DFT results

## zinc-blende GaSb (F-43m), at 0.5 GPa
PBEsol results
volume: 28.2 Å3/atom